First-principles data

[PBEsol] Si: silicon with 1 C, 2 O and 2 H added, structure 74bbc9: ΔE vs. initial structure = -7.05 eV